[r2SCAN meta-GGA] Cu2Ag2Au3 (Cmmm): real part of the dielectric function at 633 nm = -11, ε″(633 nm) = 7.4
[r2SCAN meta-GGA] HfCu4Zn8 (I4/mmm): real part of the dielectric function at 633 nm = -12, ε″(633 nm) = 15
[r2SCAN meta-GGA] Ba2Pd3CuGe4 (P-4m2): real part of the dielectric function at 633 nm = -10, ε″(633 nm) = 12
[r2SCAN meta-GGA] CaLa2Ga6 (P6/mmm): real part of the dielectric function at 633 nm = 1.3, ε″(633 nm) = 14